Simulation summary

HSE06 on r²SCAN geometries gives an O atom (bonded to 2 In, 1 Ga and 1 Zn; 3.88 Å from the defect) at interstitial H (charge +1; as a hydroxyl; nearest metals In at 2.7 Å, In at 2.8 Å, Zn at 2.9 Å, In at 3.2 Å and In at 3.6 Å) in amorphous InGaZnO4 of low density (4.75 g/cm³) (remark: such values missed their lab check; a learned potential made the glass; includes a lasting rearrangement of the glass) a quadrupole coupling C_Q of ¹⁷O of -3.25 MHz.